Calculated properties

Within PBEsol ΔSCF on r2SCAN+rVV10 geometries, a C atom (bonded to H, C and N) of intact adsorbed pyridine on bare C54-TiSi2(001) (coverage 0.64 per nm²) (remark: its lab check passed, but had no case like this; the thin slab distorts; the surface is metastable, as it has a lower form) is found to have a C 1s core-level binding energy relative to E_F (calibrated against one experimental peak) of 284.85 eV.
The band of the bend of AsH bonded to three Al (the higher in wavenumber of 2 such; one mode per cell) at the reacting site after the step AsH2C(CH3)3(g) → AsHC(CH3)3* + H* (at two bonded surface atoms (bare Al and bare As)) on clean AlAs(110) (1.4 nm² surface cell) was studied in r2SCAN+rVV10 (remark: not checked against measurements; the product may have lower forms), where its infrared intensity per cell for polarization perpendicular to the surface equals 0.0 km/mol.
Within optB88-vdW//rev-vdW-DF2, NO adlayer on Si-terminated Mo3Si(110) (supercell area of 1.35 nm²) (remark: not checked against measurements; at best metastable in rev-vdW-DF2; a forced packing, past saturation; lies above a mixture of thinner and denser layers in rev-vdW-DF2; a structure isn't fully relaxed) is found to have an average adsorption energy per adsorbate at a coverage of 14.8 nm⁻² (negative if bound) of -1.51 eV.
breakdown of CH3CCN(CH3)CH3 already adsorbed on Al/Ni-terminated NiAl(110) into N(CH3)2* and CH3CC* was studied in optB88-vdW//rev-vdW-DF2 (remark: the same calculation in rev-vdW-DF2 missed its lab check), where its E_a from the adsorbed reactant equals 0.52 eV and its saddle-point energy with respect to the gaseous reactant equals -1.73 eV.
Within r2SCAN-D4//PBE0-D3(BJ), the gas-phase reaction CuCp(NCMe) → CuCp + MeCN (NCMe: acetonitrile) (remark: this method missed its lab check) is found to have a bond strength as the dissociation enthalpy at T = 298 K of 188.6 kJ/mol.
Within DFT-HSE06, CaCu5-type Pt5Sr (structure optimized with r2SCAN) is found to have a specific Sharvin conductance, (0001) plane of 0.677 ×10¹⁵ S/m², a specific Sharvin conductance, (10-10) plane of 0.481 ×10¹⁵ S/m², a specific Sharvin conductance, (11-20) plane of 0.492 ×10¹⁵ S/m² and a specific Sharvin conductance, (10-11) plane of 0.658 ×10¹⁵ S/m².
Within LDA on PBEsol geometries, random substitution of ruthenium by phosphorus in Ru [P63/mmc, hexagonal] (c = 12.0/100 per lattice site) is found to have a Fermi-level DOS per atom of 0.82 states/(eV atom).
In on Si's site at the coherent twin boundary on (111) in Si [Fd-3m] (charge -1) was studied in HSE06 on r2SCAN geometries (VASP) (remark: not checked against measurements), where its segregation energy at the site closest to the fault plane (negative = bound) equals -0.069 eV.
the aqueous reaction of water with the GeO2 model cluster Ge(OH)F2-OGe(OH)3 that breaks the Ge–O bond (associative route in pure H₂O, 3 explicit waters in addition to the reactants) was studied in r2SCAN-D4/SMD//B3LYP-D4 (remark: this method missed its lab check; in ωB97M-V/SMD it lies below a neighboring minimum, so is no barrier from that side), where its G_rel of the 3rd TS (H transfer, T = 25 °C, zero at separated reactants) equals -15.2 kJ/mol and its ΔG(TS4) vs. separated reactants (H transfer, 25 °C) equals -8.8 kJ/mol.
The reaction O-H* + Hf(NMe2)4 → O-Hf(NMe2)3* + HNMe2 (Hf(NMe2)4 = tetrakis(dimethylamido)hafnium) at a full inhibitor layer of bis(dimethylamino)dimethylsilane (bound by SiMe2(NMe2)2 + H* → SiC4H12N* + C2H7N; 2.0 per nm²), less one molecule per cell, on β-Si3N4(0001) with 6.0 OH/nm² and 6.0 NH/nm² (surface cell area 1.50 nm²) was studied in ωB97M-V//r2SCAN+rVV10 (remark: not checked against measurements; the separated products may be too high; the slab has a lower form), where its overall energy change of reaction from isolated reactants to isolated products equals -1.79 eV.
Within ωB97M-V//ωB97X-D3(BJ), the gas-phase dissociation MgMe(OH)⁺ → MgMe⁺ + OH (remark: not checked against measurements) is found to have a 0 K dissociation energy of 2.26 eV.
A C atom (in C10H9ClHf; bonded to 2 C and Hf, and to 2 Mo of the surface) of reacted HfCp2Cl2 (split into C10H9ClHf (on Mo), H (on Mo) and Cl (on Mo)) on bare Mo(110) (coverage 0.89 per nm²) was studied in r2SCAN+rVV10 (remark: other products may be lower), where its minimum bond distance r_min(C–C) equals 1.44 Å, its longest C-C bond distance equals 1.45 Å, its C-Hf bond distance equals 2.63 Å, its d_min(C_ads–Mo_surf) equals 2.22 Å, its d_max(C–Mo) to the surface equals 2.47 Å and its z coordinate relative to the highest non-hydrogen atom of the slab without adsorbate equals 1.9 Å.
The reaction OH(surface) + 1/2 F2(g) → F(surface) + 1/2 O2(g) + 1/2 H2(g) on hydroxylated α-Al2O3(0001), with 15.3 bridging OH per nm², after replacing 0.7 OH per nm² by F (1.37 nm² cell) was studied in rev-vdW-DF2//r2SCAN+rVV10 (remark: not checked against measurements), where its mean ΔE_rxn from zero up to this coverage equals -0.98 eV.
Within PBEsol on r2SCAN+rVV10 geometries, a shorted capacitor of polar (Pca21) Hf0.5Zr0.5O2 (111) between Pt(111) electrodes (6 cation planes thick, ordered alloy, fcc Pt strained to fit the film, abrupt single-domain model, polarization counted from cubic fluorite, polarized from bottom to top, with one O vacancy just under cation plane 2 from the bottom (by its place in the cubic fluorite), on a site that is threefold in the bulk, one per 45 Å², neutral cell) (remark: not checked against measurements; an electrode reconstructed; the defect is spread over several sites) is found to have an uncorrected E_vac relative to O2 at 0 K of 3.56 eV.
Within r2SCAN+rVV10, Lu-substituted polar orthorhombic ZrO2 with Lu on 6.25% of cation sites and 1.56% of the O sites vacant to compensate it ((111) film, in-plane biaxial strain 0%, a single quasi-random Zr30Lu2O63 configuration) is found to have a mass density of 6.221 g/cm³ and an effective polar vibrational mode frequency of 301 cm^-1.
Within r2SCAN+rVV10, polar orthorhombic (Pca21) Hf0.5Zr0.5O2 with C on 12.5% of the cation sites (stress-free, one quasi-random Hf14Zr14C4O64 cell, single domain, axis 1 the long one and 3 along the polarization as counted from fluorite) (remark: not checked against measurements; functionals disagree widely) is found to have an e33 of -0.51 C/m².
C on Al's site in wurtzite AlN [P63mc] (neutral, 1 unpaired electron, C relaxed off the site, 1e20 defects/cm³, averaged over directions) was studied in HSE06 (partly with r2SCAN force constants) + T-matrix and Boltzmann transport (remark: the same calculation in r2SCAN missed its lab check; leaves out scattering by the defect's spin or reorientation), where its lattice thermal conductivity at room temperature with a boundary scattering length of 20 nm equals 28.5 W m-1 K-1, its lattice thermal conductivity at room temperature with a boundary scattering length of 100 nm equals 61.4 W m-1 K-1 and its lattice thermal conductivity at room temperature with a boundary scattering length of 1000 nm equals 117 W m-1 K-1.
a slab model of the monoclinic Hf0.5Zr0.5O2 (-111) surface (P21/c, free-standing, 6 cation layers) (Hf and Zr in alternate planes, bare, doped with 1 Ti for Hf per 44 Å² cell, dopants in the middle layers) was studied in r2SCAN+rVV10 (remark: not checked against measurements; the k-mesh can miss a band edge), where its ionisation potential referenced to the higher of the two faces' vacuum levels equals 6.88 eV, its depth of the valence band maximum below the lower of the two surface vacuum levels equals 6.79 eV, its EA (higher-vacuum-level surface) equals 3.82 eV, its depth of the conduction band minimum below the lower of the two surface vacuum levels equals 3.74 eV and its calculated VBM–CBM gap (counting any surface states) equals 3.05 eV.
Within detailed balance with unit sticking on RPBE//rev-vdW-DF2, SiH3OC(CH3)(CHC(CH3)(O)) on the (211) surface of iridium (remark: the same calculation in rev-vdW-DF2 missed its lab check on binding energies; a lower, chelated state may have been missed; some starts fell apart, so it may be short-lived) is found to have a log10 k_des (s⁻¹) at 200 °C of 8.5, a log10 k_des (s⁻¹) at 300 °C of 10.4 and a log10 k_des (s⁻¹) at 400 °C of 11.6.
AlGeSr [P-6m2, hexagonal] (structure optimized with r2SCAN) was studied in LAK + Boltzmann transport with a constant mean free path (remark: the same calculation in r2SCAN missed its lab check; the lattice has imaginary phonons at 295 K in one or more functionals; the mean Hall coefficient's sign depends on the scattering that is assumed), where its initial slope dρ_H/dB of the ordinary Hall resistivity for B ∥ a at 295 K (negative if electron-like) equals 0.086 ×10⁻¹⁰ m³/C, its low-field ordinary Hall coefficient R_H at 295 K for B ∥ c equals -2.88 ×10⁻¹⁰ m³/C and its ordinary R_H at 295 K (low-field limit, directional average, negative if electron-like) equals -0.902 ×10⁻¹⁰ m³/C.
NbReSi [Ima2] (r2SCAN structure, axes c < a < b) was studied in DFT-PBEsol, where its ⟨v_F⟩ equals 2.06 ×10⁵ m/s.
Hg on Ga's site in InGaZnO4 [P2/m] (Ga and Zn ordered in rows, charge 0, spin 1/2, about Cs symmetry, nucleus: O with 2 Zn at 1.94 Å, 1 Ga at 2.02 Å and 1 Hg at 2.20 Å, 2.72 Å from the atom with the most spin) was studied in PBEsol on HSE06 geometries, where its ¹⁷O hyperfine coupling (A_xx + A_yy + A_zz)/3 equals -12.3 MHz, its anisotropic ¹⁷O hyperfine coupling constant b (A∥ = a + 2b) equals -18.7 MHz, its ¹⁷O quadrupole coupling constant equals -2.31 MHz and its spin-up minus spin-down electron count in the atom's Voronoi cell equals 0.115 electrons.
YNi4P2 [P42/mnm] (r2SCAN structure) was studied in DFT-HSE06, where its ρλ along the a axis at constant λ equals 13.9 ×10⁻¹⁶ Ω m², its ρλ along the c axis at constant λ equals 18.4 ×10⁻¹⁶ Ω m² and its ratio λ/⟨σ⟩ of mean free path to direction-averaged conductivity (constant λ) equals 15.1 ×10⁻¹⁶ Ω m².
F(i)–H(i) in alpha-quartz O2Si [P3221, trigonal] (charge 0, atom: Si with 3 O at 1.60 to 1.62 Å and 1 F at 1.62 Å, 1.6 Å from the defect) was studied in r2SCAN ΔSCF (remark: such values missed their lab check; the frozen core may make Si's shifts 10 to 20% too large), where its Si 2p BE shift vs. pristine crystal equals 0.18 eV, its Si 2p BE shift due to initial-state effects, relative to the perfect lattice equals 0.17 eV and its ΔE_B(Si 2p) due to final-state effects (vs. the pristine host) equals 0.01 eV.